First-principles data

PET-MAD-S 1.6 (machine-learned potential) run on BeCu2SiSe2S2 in Pm, #6, 2 + 2 superlattice finished: formation energy from the elements = -0.6 eV per atom
PBEsol run on YLu in P-3m1, #164, 4 + 4 superlattice finished: formation energy from the elements = 0.0 eV per atom
LDA run on D022 niobium trialuminide (remark: doubtful: it includes the strain energy of another functional's geometry) finished: formation energy from the elements = -0.4 eV per atom
PBEsol run on TaIr5 in C2/m, #12 finished: formation energy from the elements = -0.4 eV per atom